Within ωB97M-V//ωB97X-D3(BJ), gaseous ScCp (name: (cyclopentadienyl)scandium) is found to have a 2S+1 (ground state) of 3. Within rev-vdW-DF2, the band of the rock of NH2 bonded to Hf and N (mixed with the twist of NH2 bonded to Hf and N; one mode per cell) at the reacting site after the step O-HfCl3* + N2H4 → O-HfCl2(NHNH2)* + HCl (earlier: HfCl4 binds at O-H and loses Cl as HCl) on hydroxylated α-cristobalite SiO₂(101) (single silanols, 4.9 OH/nm²) (1.6 nm² cell) (remark: not checked against measurements; the product may have lower forms) is found to have a per-cell infrared absorption intensity for light polarized normal to the surface of 5.3 km/mol. Within rev-vdW-DF2, MoO2Cl adsorbed on Mo(321) is found to have a shortest molybdenum-molybdenum bond from adsorbate to surface of 2.49 angstrom, a minimum bond length from adsorbed-species chlorine to surface molybdenum of 2.55 angstrom, a minimum bond length from adsorbed-species oxygen to surface molybdenum of 1.99 angstrom, an intra-adsorbate Mo–Cl bond length of 2.48 angstrom and a largest Mo-O bond length inside the adsorbate of 2.07 angstrom. Within r2SCAN ΔSCF on r2SCAN+rVV10 geometries, a Cl atom (bonded to Mo, and to Ru of the surface; one of 2 alike) of intact adsorbed MoCl5 on Ru(0001), with a quarter layer of O in hcp hollows (2×2) (coverage 0.99 per nm²) (remark: its lab check passed, but had no case like this; at best metastable, as a reacted form is lower) is found to have a Cl 2p3/2 BE (vs. EF, one-point calibration to experiment) of 198.06 eV. Within r²SCAN, Mn-doped Σ3 (112)[11̄0] symmetric tilt grain boundary of fcc Ir (one solute atom per 0.72 nm²) (remark: only its sign was checked against measurements) is found to have a change in Griffith work of interfacial separation per solute atom (Rice-Wang, negative if embrittling), solute at the energetically preferred site on either fracture surface of -0.52 eV and a work of separation with solute minus that without, per area (solute at the most stable site of either fracture surface) of -0.12 J/m^2. a (001) superlattice of perovskite SrTiO3 and SrZrO3 (1 and 1 cation planes in turn, stress-free, space group Pc, pseudocubic axes a ≤ b) was studied in LDA (remark: not checked against measurements; its symmetry isn't settled), where its lattice parameter a equals 3.952 angstrom, its lattice parameter b equals 3.952 angstrom, its c-axis lattice constant equals 3.974 angstrom, its cell volume per formula unit equals 62.06 Å³, its average M–X–M angle between connected octahedra equals 162.0 ° and its maximum deviation of the cell angles from 90° equals 0.1 °. An O atom (bonded to 2 Ga and 1 Zn; 2.95 Å from the defect) at an O vacancy (charge +2; the missing O was bonded to 3 In and 1 Ga; nearest metals Ga at 2.1 Å, In at 2.4 Å, In at 2.4 Å, In at 2.6 Å and In at 3.1 Å) in amorphous InGaZnO4 of low density (5.53 g/cm³) was studied in r²SCAN (remark: not checked against measurements; a learned potential made the glass; without the cell's charged background, about 0.2 eV higher per unit of positive charge; with the core hole its sign may differ), where its initial-state chemical shift of the O 1s binding energy from its mean in the defect-free film equals 0.54 eV and its O 1s binding energy shift without final-state effects, relative to the same atom in the absence of the defect equals 0.37 eV. CO on clean C54-TiSi₂(001) (coverage 0.64 per nm², intact) was studied in r2SCAN+rVV10 (remark: the thin slab distorts; the surface is metastable, as it has a lower form), where its total Bader charge summed over the adsorbate atoms, net of nuclear charge equals -2.03 e and its ΔWF on adsorption equals 0.27 eV. The etch step (*Si)2SiF2 + HF(g) → (*Si)SiF3 + *SiH (HF breaking the Si-Si back bond; once the site has reacted with 1 F2) on Si(111), with one F on each top Si atom (1.15 nm² cell) was studied in HSE06-D3(BJ)//r2SCAN+rVV10 with a ωB97M-V cluster correction (remark: not checked against measurements; an adsorbed atom starts beneath the surface), where its energy of adsorption before the reaction step (negative if bound) equals -0.16 eV. The V_Mo–O complex in AlMo₃ [Pm3̄n, #223] (O next to 1 Al and 3 Mo, including the vacancy's formation, O taken from H2O with release of H2, removed Mo referred to the pure element) was studied in RPBE on rescaled r2SCAN geometries (remark: not checked against measurements), where its E_sol (no ZPE) equals 3.73 eV and its ΔE_sol (with r2SCAN ZPE correction) equals 3.51 eV. Within DD-r2SCAN, the C–Si complex (C_O–Si_Hf) in m-HfO₂ (in its lowest form at each charge) (remark: the supercell may bias an open shell's anisotropy; not checked against measurements) is found to have a lowest principal value of the force dipole tensor at defect charge q = +3, Fermi level at the top of the valence band (positive when it dilates the crystal) of -6.0 eV, an elastic dipole tensor, middle principal component, q = +3, EF at VBM, positive if the defect expands the lattice of 0.4 eV and a maximum eigenvalue of the elastic dipole tensor Pij for q = +3 and EF = E_VBM (positive = expansive) of 7.5 eV. Within LDA on r2SCAN+rVV10 geometries, the V_Al–O_N complex at the 180° (101̄0) domain wall in wurtzite AlN (the zigzag inversion boundary IDB*, charge -2, defect at (0.333, 0.667, 0) and (-0.333, 0.333, 0) of the non-polar parent's cell, one defect per 93 Å² of wall, wall moving held flat) (remark: not checked against measurements; uncorrected for its images' field, which can attract the wall) is found to have a highest overall energy barrier for domain-wall motion past the defect in the easier direction of 3.637 eV and an overall DW propagation barrier across the defect site (harder direction) of 3.846 eV. An H atom (neighbours Zn at 1.64 Å (which has 3 O), Ga at 2.01 Å (3 O); nearest O at 2.69 and 2.72 Å) at an O vacancy holding one H (charge -1; as H on metal; the missing O was bonded to 2 Ga and 2 Zn; nearest metals Ga at 1.5 Å, Ga at 1.6 Å, Zn at 1.9 Å, Zn at 2.4 Å and Zn at 2.9 Å) in amorphous gallium zinc oxide with an atomic Ga:Zn ratio of 1:1 was studied in r²SCAN (remark: such values missed their lab check, which had only other elements; a learned potential made the glass; metals trap two of the electrons, and in HSE06 such forms are almost never as stable as charge +1), where its quadrupolar coupling C_Q(²H) equals 0.055 MHz and its EFG asymmetry parameter η equals 0.16. a C dangling bond (backed by three Si) with added OH near the interface of SiO2 on the polar faces of 4H-SiC (0.9 Å into the 4H-SiC from interface 2, the C face, (000-1), of 4H-SiC against SiO2) was studied in HISS (remark: one site in one model; the site was built around H, so may be tight; a lower structure may be missing; not checked against measurements), where its passivation reaction energy (negative if exothermic) exchanging atoms with O2 molecules and H2 molecules (Fermi level at mid-gap of 4H-SiC) equals -2.96 eV and its passivation reaction energy (negative if exothermic) from H2O, releasing 1/2 H2 (Fermi level at mid-gap of 4H-SiC) equals -0.20 eV. Si-Si bond cleavage in SiHF₂-SiH₃ (a cluster model of silicon) by OH⁻ in aqueous solution (3 further explicit waters, etchant at 1 mol/L, associative path) was studied in ωB97M-V/SMD//B3LYP-D4 (remark: this method missed its lab check; no saddle was found, so a constrained structure stands in for it), where its ΔG at 25 °C from the separated reactants to the first transition state (Si–O bond formation with hydrogen transfer) equals 33.5 kJ mol⁻¹. Within RPBE, the W-rich antiphase boundary on (0 0 1) with displacement vector 1/3[0 0 -1] in C11b WSi2 (remark: not checked against measurements) is found to have an APB energy, Si-rich limit (μ_Si of elemental Si) of 1.346 J/m^2. The reaction MoCp2H2 → C10H11Mo* + H* (by C-H scission; MoCp2H2 = bis(cyclopentadienyl)dihydridomolybdenum) at a full inhibitor layer of acetic acid (bound by AcOH → C2H3O2* + ½ H2; 7.4 per nm²), less one molecule per cell, on bare W(110) (1.48 nm² cell, gas at 10 Pa) was studied in transition-state theory on rev-vdW-DF2//r2SCAN+rVV10 (remark: not checked against measurements; a higher saddle may lie on the way; a product has no bond to the surface, and might desorb; with estimated vibrations), where its log10 of the rate constant of the reverse reaction in s⁻¹ at 250 °C equals -4.0. Within optB88-vdW//rev-vdW-DF2, CF₃CHO/Rh(211) (remark: the same calculation in rev-vdW-DF2 missed its lab check on binding energies) is found to have a harmonic Gibbs free energy of adsorption at 10 Pa and 200 °C of -0.27 eV, a harmonic Gibbs free energy of adsorption at 10 Pa and 300 °C of 0.00 eV and a harmonic Gibbs free energy of adsorption at 10 Pa and 400 °C of 0.28 eV. a freestanding Hf₀.₅Zr₀.₅O₂ membrane with (100) faces and 3 cation layers, derived from the tetragonal P42/nmc polymorph (indexed on a 3.6 × 3.6 × 5.2 Å cell, Hf and Zr in alternate planes, bare) was studied in r2SCAN+rVV10 (remark: not checked against measurements; the film left that phase as it relaxed, and what it became depends on the search), where its mean metal–ligand bond distance ⟨d⟩ in metal layer 1 numbered from the termination with the higher vacuum level equals 2.077 angstrom, its mean metal–ligand bond distance ⟨d⟩ in metal layer 2 numbered from the termination with the higher vacuum level equals 2.107 angstrom and its mean metal–ligand bond distance ⟨d⟩ in metal layer 3 numbered from the termination with the higher vacuum level equals 2.078 angstrom. Within B3LYP-D4/C-PCM, aqueous-phase In(OH)F(H₂O)-NHIn(OH)₂(H₂O) (before any attack on the bond shown by the dash, its lowest tautomer has a proton moved) is found to have an In–N distance to the leaving group of 2.165 angstrom. Within B2GP-PLYP-D3(BJ)//ωB97X-D3(BJ), gaseous O2 (name: oxygen) (remark: the singlet is spin-contaminated, so the true gap is probably about twice this) is found to have a S–T gap E_singlet − E_triplet (without ZPVE) of 0.48 eV. Within PBEsol ΔSCF on r2SCAN+rVV10 geometries, an Al atom (in AlBr2; bonded to 2 Br, and to 3 N of the surface) of the adsorbed product of the step N-H* + AlBr3 → N-AlBr2* + HBr on NH₂/H-terminated AlN(101̄0) (one NH₂ on each top-layer Al, one H on each top-layer N) (coverage 1.08 per nm²) (remark: not checked against measurements; the product may have lower forms) is found to have an Al 2p3/2 binding energy shift relative to Al bonded to 3 Br in gas-phase AlBr₃ of -3.67 eV. Within r2SCAN+rVV10//rev-vdW-DF2, solid Zn(bipy)(acac)2 (molecular crystal, space group P212121, 4 formula units per primitive cell) (remark: the same calculation in rev-vdW-DF2 missed its lab check on differences between like compounds) is found to have a static-lattice sublimation energy of 192.5 kJ mol⁻¹ and a heat of sublimation at 298 K (approximated as static energy − 2RT) of 187.6 kJ mol⁻¹. an O vacancy in amorphous In-Ga-Zn oxide (In:Ga:Zn = 4:2:3) (mean over sites, Fermi level at the conduction band minimum, against ½O2) was studied in HSE06 (relaxed in HSE06) (remark: a learned potential made the glass; not checked against measurements), where its energy of formation for charge state +2 equals 3.08 eV.